Calculated properties

Compound; Case; Method; Remark; in-plane infrared intensity Ix + Iy per cell [km/mol]
SiO2(101) (α-cristobalite, 4.9 single silanols/nm²); band of the O-H stretch of OH bonded to Hf and Si (one mode per cell) at the reacting site before the step Hf-O-H* + SiCl4 → Hf-O-SiCl3* + HCl (earlier: HfCl4 binds at O-H and loses Cl as HCl, then H2O replaces the grafted group's Cl with OH, releasing HCl (three times)), cell covering 1.6 square nanometres; DFT (PBEsol); "not checked against measurements; rough, from few k-points"; 170
Ge(100)-(2×1), with one H on each dimer atom; "band of the antisymmetric Hf-N stretch of N bonded to two C and Hf (mixed with the rock of CH3 bonded to N; one mode per cell) at the reacting site after the step Ge-H* + Hf(NEtMe)4 → Ge-Hf(NEtMe)3* + HNEtMe, 1.3 nm² cell"; DFT (PBEsol); "not checked against measurements; the product may have lower forms; rough, from few k-points"; 35